Computed values

[optB86b-vdW] TaTiNb2O8 (space group Pmmm) (remark: doubtful: it includes the strain energy of another functional's geometry): ΔH_mix relative to TaNb3O8 (Pmmm) and TaTi3O8 (Pmmm) = 1.537 meV per atom